Computed values

crystal & case & method & remark & lowest segregation energy relative to the same kind of site in bulk NiSi (negative if bound) [eV] \\
\hline
P substituting for Ni at the (101) twin boundary in MnP-type NiSi & 0.99 solute atoms per nm² & DFT (r2SCAN) & not checked against measurements; a lower structure may exist & -1.97 \\